DFT results

## SnMn₄Hf (F-43m)
DFT-r2SCAN results
nearest neighbours (Mn–Mn): 2.55 Å
nearest neighbours (Hf–Mn): 3.00 Å
nearest neighbours (Mn–Sn): 3.00 Å

## Cr₄VTa (F-43m)
DFT-r2SCAN results
nearest neighbours (Cr–Cr): 2.39 Å
nearest neighbours (Ta–Cr): 2.81 Å
nearest neighbours (V–Cr): 2.81 Å

## Mn₃P₄O₁₄ (P-1)
r2SCAN+U results
nearest neighbours (P–O): 1.49 Å
nearest neighbours (Mn–O): 1.89 Å

## LuO₄N (Aem2)
r2SCAN+rVV10 results
nearest neighbours (N–O): 1.19 Å
nearest neighbours (Lu–O): 2.17 Å